DFT results

ullmannite-type IrSbSe; r2SCAN meta-GGA; conduction-band density-of-states effective mass 5.5 mₑ; effective density of states in the conduction band at 300 K 3.2e+20 cm^-3; gap to the next-higher conduction band 0.00 eV; effective mass (holes) 0.46 mₑ; hole density-of-states effective mass 2.5 mₑ; effective density of states for holes at T = 300 K 9.6e+19 cm^-3
monoclinic Rb<sub>5</sub>CuCl<sub>6</sub> in C2/m; r²SCAN+rVV10; conduction-band density-of-states effective mass 0.48 mₑ; effective density of states in the conduction band at 300 K 8.4e+18 cm^-3; gap to the next-higher conduction band 2.19 eV; hole density-of-states effective mass 25 mₑ; effective density of states for holes at T = 300 K 3.2e+21 cm^-3; splitting of the top two valence bands 0.20 eV